Computed values

NbSe$_{2}$Te$_{2}$W [Cm] by rev-vdW-DF2 → near-Fermi-level density of states (DOS, window half-width ≈ 0.4 eV) 0.612 states/eV per atom
Al$_{3}$CuHfNiPdZr$_{2}$ [Pm] by HSE06 hybrid DFT → near-Fermi-level density of states (DOS, window half-width ≈ 0.4 eV) 0.452 states/eV per atom, energy of mixing ΔE$_{mix}$ (reference states: Zr$_{3}$PdNiCuAl$_{3}$ and Hf$_{3}$PdNiCuAl$_{3}$, both in space group P$\bar{6}$) -0.930 meV atom⁻¹